DFT results

Crystal, Symmetry, System, Theory, Result
Fe₄Co₅Ni₇, "P2/m, no. 10", -, r²SCAN, lattice parameter a 5.035 Å; cell parameter along the b axis 4.987 Å; c-axis lattice parameter 6.940 Å
MgZn₂O₃, "P2₁/m, no. 11", "Li_{Mg}, 1 in every 4 substituted", r²SCAN, lattice parameter a 5.181 Å; cell parameter along the b axis 2.998 Å; c-axis lattice parameter 7.344 Å; avg. dopant–NN distance (6 neighbors) 2.149 Å; per-atom volume change ΔV/V_0 -1.012 %
YAgZrS4, Imma, -, r²SCAN, lattice parameter a 7.617 Å; cell parameter along the b axis 7.897 Å; c-axis lattice parameter 11.02 Å
La4Zn3Ga, R-3m, "Y substituting for La (next to 1 Ga and 7 Zn), 1 in 16", r²SCAN, lattice parameter a 5.295 Å; c-axis lattice parameter 25.99 Å; avg. dopant–NN distance (8 neighbors) 3.140 Å; per-atom volume change ΔV/V_0 -0.900 %